According to DFT (PBEsol), Zr substituting for Ga in chalcopyrite AgGaS2 (I-42d) (10% Zr) has a net spin moment of the cell of 0.926 μB and a largest spin moment on one atom of 0.382 μB.